Computed values

We ran SevenNet-l3i5 (machine-learned potential) on the point defect P_S in wurtzite zinc sulfide (1 out of 18) and found that its energy of substitution is 1.8 eV.

We ran DFT-PBE on the point defect Hf_Zr in Zr2MoRh3 in R-3m, no. 166 (biaxial ε_∥ = -1.5% in (0001) ({111} in cubic indices), 1/8 substitution) and found that its a is 5.265 Å, its cell parameter along the c axis is 12.55 Å, its average nearest-neighbor distance at the 16-coordinate dopant site is 3.088 Å and its change in average atomic volume is -0.084 %.